DFT results

[PBEsol+DMFT] Ta₃Nb₄Fe in P4/mmm, neutral missing iron atom, supercell of 32 atoms: max. long-lived d moment (PM state) = 0.798 Bohr magnetons, largest unscreened (instantaneous) d-shell local moment = 1.997 Bohr magnetons
[PBEsol+DMFT] hafnium trisulfide in P2₁/m, sulfur-site ruthenium (site 2 of 3), doped with 4.17% ruthenium: max. long-lived d moment (PM state) = 1.443 Bohr magnetons, largest unscreened (instantaneous) d-shell local moment = 1.921 Bohr magnetons
[PBEsol+DMFT] Co₂Ni in I4₁/amd: max. long-lived d moment (PM state) = 1.025 Bohr magnetons, largest unscreened (instantaneous) d-shell local moment = 1.679 Bohr magnetons, quasiparticle mass enhancement factor m*/mb = 2.620
[PBEsol+DMFT] MnNi₄Ge in C2/m, (100) facet, film thickness 7.5 Å: max. long-lived d moment (PM state) = 3.369 Bohr magnetons, largest unscreened (instantaneous) d-shell local moment = 3.557 Bohr magnetons
[PBEsol+DMFT] CoPt₄Ni in P4/mmm, (110) facet, film thickness 5.7 Å: max. long-lived d moment (PM state) = 1.737 Bohr magnetons, largest unscreened (instantaneous) d-shell local moment = 1.969 Bohr magnetons
[PBEsol+DMFT] MnFe₂CoNi₂ in P4mm, (110) facet, film thickness 3.5 Å: max. long-lived d moment (PM state) = 3.839 Bohr magnetons, largest unscreened (instantaneous) d-shell local moment = 3.933 Bohr magnetons
[PBEsol+DMFT] melilite-type Sr₂MnSi₂O₇, neutral silicon on the manganese site, supercell of 48 atoms: max. long-lived d moment (PM state) = 4.846 Bohr magnetons, largest unscreened (instantaneous) d-shell local moment = 4.862 Bohr magnetons
[PBEsol+DMFT] MoOBr4 in I4, F substituting for O, 1 in 5: max. long-lived d moment (PM state) = 0.409 Bohr magnetons, largest unscreened (instantaneous) d-shell local moment = 1.739 Bohr magnetons
[PBEsol+DMFT] AlB2-type MnB2 in P6/mmm, Se substituting for B, 1 in 16: max. long-lived d moment (PM state) = 2.491 Bohr magnetons, largest unscreened (instantaneous) d-shell local moment = 2.985 Bohr magnetons
[PBEsol+DMFT] Ru₂Co₃ in Immm, (110) facet, film thickness 8.4 Å: max. long-lived d moment (PM state) = 1.011 Bohr magnetons, largest unscreened (instantaneous) d-shell local moment = 1.703 Bohr magnetons, quasiparticle mass enhancement factor m*/mb = 2.158
[PBEsol+DMFT] Cr3GaHfSe8 in R3m: max. long-lived d moment (PM state) = 3.250 Bohr magnetons, largest unscreened (instantaneous) d-shell local moment = 3.459 Bohr magnetons
[PBEsol+DMFT] ZrRhAl5 in P4/mmm, Zn substituting for Al (12-fold site), 10% Zn: max. long-lived d moment (PM state) = 0.017 Bohr magnetons, largest unscreened (instantaneous) d-shell local moment = 1.078 Bohr magnetons
[PBEsol+DMFT] rhombohedral LaNiO₃: max. long-lived d moment (PM state) = 0.535 Bohr magnetons, largest unscreened (instantaneous) d-shell local moment = 1.340 Bohr magnetons
[PBEsol+DMFT] Sr₂RuAlO₆ in Fm3̄m, strontium-site lanthanum, 1/8 substitution (remark: not the ground state): max. long-lived d moment (PM state) = 2.102 Bohr magnetons, largest unscreened (instantaneous) d-shell local moment = 2.457 Bohr magnetons
[PBEsol+DMFT] BaAgCrTe₃ in P2₁/m: max. long-lived d moment (PM state) = 3.399 Bohr magnetons, largest unscreened (instantaneous) d-shell local moment = 3.596 Bohr magnetons
[PBEsol+DMFT] Ru₂Ir₃Zn in P4/mmm, ruthenium-site manganese, doped with 12.5% manganese: max. long-lived d moment (PM state) = 1.512 Bohr magnetons, largest unscreened (instantaneous) d-shell local moment = 2.523 Bohr magnetons